Calculated properties

With r²SCAN+D4, we obtain for SrZn2P2 (I4/mmm) a volume per atom of 19.8 A^3/atom.
With SevenNet-0 (machine-learned potential), we obtain for CaCuAs (P-6m2) a volume per atom of 20.5 A^3/atom.
Calculations on TaSi (Pnma) with HSE06 yield a volume per atom of 15.1 A^3/atom.
Calculations on Zr4S3OH4Br4 (R3m) with r²SCAN+D3(BJ) yield a volume per atom of 17.6 A^3/atom.
Calculations on SrCaPd2CuGe3 (P1) with PBEsol yield a volume per atom of 19.6 A^3/atom.
Calculations on LiMn3Pt4Sn4 (P-43m) with SevenNet-l3i5 (machine-learned potential) yield a volume per atom of 20.1 A^3/atom.
Calculations on BaEu3H4Cl4 (I4mm) with HSE06 yield a volume per atom of 20.3 A^3/atom.
Calculations on RuNi3Ge2 (Pmc2_1) with PET-OMat-S (machine-learned potential) yield a volume per atom of 12.6 A^3/atom.
Calculations on RbLi2AcBiSb (C2/m) with PBEsol yield a volume per atom of 31.8 A^3/atom.
With SevenNet-0 (machine-learned potential), we obtain for GeSi8C (Cm) a volume per atom of 18.5 A^3/atom.
With PET-MAD-S 1.6 (machine-learned potential), we obtain for NaCuTiF6 (P312) a volume per atom of 12.1 A^3/atom.
With HSE06, we obtain for Nb2VCr21 (C2/m) a volume per atom of 11.7 A^3/atom.
With HSE06, we obtain for Zn2CdHgTeSe3 (Cm) a volume per atom of 27.5 A^3/atom.
With r2SCAN, we obtain for ScIn4N5 (Cm) a volume per atom of 15.4 A^3/atom.
With MACE-MPA-0 (machine-learned potential), we obtain for Ru2Co4PtGeSi4 (I4mm) a volume per atom of 12.0 A^3/atom.
Calculations on PrIrGe (Pnma) with PET-OMat-S (machine-learned potential) yield a volume per atom of 20.5 A^3/atom.